Te<sub>3</sub>SeO<sub>8</sub> (space group P-1) / r2SCAN+rVV10 / bulk modulus B: 44 GPa
Cu<sub>2</sub>Rb<sub>2</sub>Si<sub>8</sub>O<sub>19</sub> (space group P2<sub>1</sub>/m) / r2SCAN+U / largest sphere-integrated spin magnetisation: 0.73 μB / relative energy of the lowest-lying non-altermagnetic spin structure (lowest altermagnet taken as zero): -8.5 meV per magnetic atom
VK<sub>2</sub>F<sub>6</sub> (space group C2/m) / r2SCAN+U / CBM effective mass: 22.00 m_0
Ti<sub>4</sub>Ca<sub>3</sub>SrO<sub>12</sub> (space group Pm) / r2SCAN meta-GGA / modulus of rigidity: 89.6 GPa / modulus of elasticity: 227 GPa / Poisson's ratio: 0.27 / ρ<sub>calc</sub>: 4.32 g/cm³ / modulus of hydrostatic compression: 161 GPa / universal anisotropy index A^U: 0.22
UAc<sub>2</sub>Ca<sub>3</sub>As<sub>6</sub> (space group C2/m) / r2SCAN+rVV10 / avg. Bader charge (Ca): 1.45 e / avg. Bader charge (Ac): 1.81 e / avg. Bader charge (U): 1.76 e / avg. Bader charge (As): -1.62 e
Ga<sub>2</sub>Ni<sub>3</sub>Sr (space group P6/mmm) / r2SCAN meta-GGA / real part of the dielectric function at 633 nm: -9.3 / Im(ε) at 633 nm: 9.6
UPaRb<sub>2</sub>Se<sub>4</sub> (space group P2/m) / r2SCAN+rVV10 / E<sub>f</sub>: -1.58 eV/atom
beta-TiBr<sub>3</sub> / r2SCAN+U+rVV10 / modulus of rigidity: 9.1 GPa / modulus of elasticity: 22.5 GPa / Poisson's ratio: 0.24 / ρ<sub>calc</sub>: 4.12 g/cm³ / modulus of hydrostatic compression: 13.4 GPa / universal anisotropy index A^U: 2.2; vs lab value: TiBr3 (rhombohedral, R-3): density 4.24 g/cm³ (X-ray diffraction)
CoTiI6 (space group C2/m) / r2SCAN+U+rVV10 / energy separation to the next valence band of the same spin: 0.14 eV
AuAgZr<sub>2</sub> (space group Pmma) / r2SCAN meta-GGA / elastic modulus c<sub>44</sub>: 76.0 GPa / elastic modulus c<sub>55</sub>: 74.7 GPa / elastic modulus c<sub>66</sub>: 35.6 GPa
Cr<sub>5</sub>RbS<sub>8</sub> (space group C2/m) / r2SCAN meta-GGA / per-atom electron population of the occupied Rb(4p) states: 6.0 / centre of gravity of the occupied Rb 4p states with respect to the top of the valence band: -11.00 eV / per-atom electron population of the occupied Cr(3d) states: 4.7 / centre of gravity of the occupied Cr 3d states with respect to the top of the valence band: -2.28 eV / per-atom electron population of the occupied S(3p) states: 4.7 / centre of gravity of the occupied S 3p states with respect to the top of the valence band: -3.04 eV
Mn3Ga2O8 (space group C2/m) / r2SCAN+U / paramagnetic Curie–Weiss temperature: 3.1 K
Zn<sub>2</sub>KCs<sub>3</sub>Br<sub>8</sub> (space group P-3m1) / HSE06 hybrid DFT / calculated direct band gap: 5.14 eV / calculated E<sub>gap</sub> with SO coupling: 4.97 eV / calculated smallest direct gap including spin–orbit coupling (SOC): 4.97 eV
RuCrV (space group P4/nmm) / r2SCAN meta-GGA / E<sub>f</sub>: -0.12 eV/atom
CsCl-type TlI (space group Pm-3m) / GW (G₀W₀@r2SCAN) / calculated direct band gap: 3.21 eV / Z<sub>VBM</sub>: 0.78 / Z(CBM): 0.81 / calculated E<sub>gap</sub> with SO coupling: 1.97 eV / calculated smallest direct gap including spin–orbit coupling (SOC): 2.82 eV; vs lab value: TlI (Cmcm): band gap 2.8 eV, band gap 2.79 eV
AuY<sub>4</sub>SeS<sub>2</sub> (space group P2/m) / r2SCAN meta-GGA / spectral extent of optical hyperbolicity: 0.00 eV / mean interband ε″ (800–2500 nm): 24